Computed values

monoclinic ZrO2 [P21/c], Ir on Zr's site, charge +1, spin 1, about C1 symmetry, nucleus: Zr with 7 O at 2.04 to 2.39 Å, 3.37 Å from the atom with the most spin; DD-PBE0 on HSE06 geometries (remark: not checked against measurements; the ground state is unsure); quadrupole coupling eQVzz/h of ⁹¹Zr: -29.0 MHz